DFT results

crystal  system  theory  remark  -1/-2 trap level above the germanium valence band edge [eV]
near-interface O vacancy in HfO2/Ge(001)  0.2 Å into the amorphous HfO2 from interface 2, the lower (001) face of Ge against HfO2, at a site bonded to 2 Ge + 1 Hf  HISS  one site in one model; one charge is only metastable; the same calculation in HSE06 missed its lab check  1.07